Computed values

Task: estimate the PET-OMat-S (machine-learned potential) result for In$_5$P$_3$S$_3$ (Pmm2).
Answer: formation energy -0.37 eV/atom

Task: estimate the LDA (VWN) result for Ti2AlAg (P4/mmm).
Answer: density of states within about 0.4 eV of the Fermi level 1.164 states/eV per atom